Computed values

[RPBE on r2SCAN geometries] rearranged form of bare monoclinic HfO2(001), then modified (O replaced by 2 F: 0.9 per nm²), recoil ejection of F from the surface, kick along the outward normal to the F atom, which has 2 F-Hf bonds to the surface and is outermost, 1.06 nm² cell at 0 K (remark: not checked against measurements): frozen-atom removal energy (to take neutral F far away with every atom frozen) = 6.93 eV